Simulation summary

According to r2SCAN, with independent particles, PdSnSe (Pca21) has a film's extinction coefficient k at 365 nm of 2.94 and a film's refractive index n at 365 nm of 2.45.